Calculations on the etch step (*O)SiF3 + HF(g) → *OH + SiF4(g) (HF breaking the last Si-O back bond, with a neighbouring group of the surface as the proton's relay; once the site has reacted with 2 HF) on amorphous SiO2 with 1.4 free OH per nm² (at the Si that starts bonded to F at 1.56, F at 1.57, F at 1.58 and O at 1.59 Å, whose 1.59 Å bond breaks, 1.45 nm² cell) with RPBE//r2SCAN+rVV10 (remark: not checked against measurements; one patch of a glass that a learned potential made; one site of one small amorphous model; the surface is metastable, as it has a lower form) yield a reactant adsorption energy (negative if bound) of -0.21 eV, an energy of the separated products relative to the separated reactants of -0.39 eV, a ΔE$_{rxn}$ (separated reactants → separated products, best site found) of -0.47 eV, a reaction energy ΔE$_r$ (free reactants to adsorbed products, desorption excluded) of -0.05 eV and an energy required to desorb the volatile reaction product of -0.34 eV.